Computed values

orthorhombic CSe2 [Pnma, #62]; LDA (remark: doubtful: it includes the strain energy of another functional's geometry); enthalpy of formation: 0.9 eV/atom
orthorhombic MgCa2Se3 [Immm, #71]; HSE06; enthalpy of formation: -1.9 eV/atom
monoclinic PtSnSe4 [C2/m, #12]; RPA@r2SCAN; enthalpy of formation: -0.4 eV/atom
Mg2Zn3Te5 [Imm2]; SCAN (remark: doubtful: it includes the strain energy of another functional's geometry); enthalpy of formation: -0.7 eV/atom
NbSnS4 [C2/m]; PET-MAD-S 1.6 (machine-learned potential) (remark: doubtful: it includes the strain energy of another functional's geometry); enthalpy of formation: -0.8 eV/atom
orthorhombic PbSnOs [Ima2, #46]; HSE06; enthalpy of formation: 0.4 eV/atom
Ni4CuAl3 [Pmmm]; SevenNet-0 (machine-learned potential); enthalpy of formation: -0.5 eV/atom
tetragonal In6AuNiPd4 [I4/mmm, #139]; MS-PBEl (remark: doubtful: it includes the strain energy of another functional's geometry); enthalpy of formation: -0.4 eV/atom
Au8Sn3 [C2/m]; MS0 (remark: doubtful: it includes the strain energy of another functional's geometry); enthalpy of formation: -0.1 eV/atom
cubic GaNiPtRh [F-43m, #216]; HSE06 (remark: doubtful: it includes the strain energy of another functional's geometry); enthalpy of formation: -0.6 eV/atom
Ni2Ge3 [C2/c]; optB88-vdW (remark: doubtful: it includes the strain energy of another functional's geometry); enthalpy of formation: -0.1 eV/atom
tetragonal Co2YSb2 [I4/mmm, #139]; PBEsol; enthalpy of formation: -0.4 eV/atom
tetragonal TlAuPd2 [P42/mmc, #131]; SCAN (remark: doubtful: it includes the strain energy of another functional's geometry); enthalpy of formation: -0.1 eV/atom
Ta2TiO6 [Cm]; MACE-MPA-0 (machine-learned potential); enthalpy of formation: -2.9 eV/atom
monoclinic BiAg2LaS4 [P2/m, #10]; PBEsol; enthalpy of formation: -0.8 eV/atom
La4O3 [I4/mmm]; PBEsol; enthalpy of formation: -2.5 eV/atom
TiGeSe4O12 [P-1]; PBEsol; enthalpy of formation: -1.4 eV/atom
tetragonal Pb4CdSe5 [I4/mmm, #139]; r²SCAN; enthalpy of formation: -0.7 eV/atom
monoclinic Nb2Hf2C3 [C2/m, #12]; LDA (remark: doubtful: it includes the strain energy of another functional's geometry); enthalpy of formation: -0.8 eV/atom
rhombohedral CuLi3Cl4 [R3m, #160]; PET-MAD-S 1.6+D3(BJ) (machine-learned potential); enthalpy of formation: -1.7 eV/atom
rhombohedral AlB6As7 [R3, #146]; r²SCAN; enthalpy of formation: -0.1 eV/atom
Zr8V3CrIr4 [Pm-3m]; r²SCAN; enthalpy of formation: -0.5 eV/atom
triclinic C7H7IN2O [P-1, #2]; HSE06+D3(BJ) (remark: doubtful: it includes the strain energy of another functional's geometry); enthalpy of formation: -0.2 eV/atom
SrCaFeGeO6 [P4/nmm]; TM (remark: doubtful: it includes the strain energy of another functional's geometry); enthalpy of formation: -2.2 eV/atom
orthorhombic Hg3CdTe4 [Amm2, #38]; vdW-DF; enthalpy of formation: -0.2 eV/atom
GdAu6Si2 [P4/mmm]; SevenNet-l3i5 (machine-learned potential); enthalpy of formation: -0.3 eV/atom
hexagonal AuMn3Nb2 [P63/mmc, #194]; HSE06; enthalpy of formation: 0.9 eV/atom
hexagonal In9Ir2La [P6/mmm, #191]; PBEsol; enthalpy of formation: -0.2 eV/atom
monoclinic SnCuAgTe3 [P21/m, #11]; PBEsol; enthalpy of formation: -0.1 eV/atom
cubic SnCa6SiNF [F-43m, #216]; HSE06; enthalpy of formation: -1.2 eV/atom
V3Pd [Pm-3m]; PET-OMat-S (machine-learned potential); enthalpy of formation: 0.0 eV/atom
orthorhombic BiSc5Te4 [Immm, #71]; r2SCAN+D3(BJ); enthalpy of formation: -1.2 eV/atom